DFT results

r2SCAN+U predicts that MgNiO<sub>3</sub> (R-3, no. 148) has a constant-volume specific heat capacity at 298 K of 0.655 J g⁻¹ K⁻¹.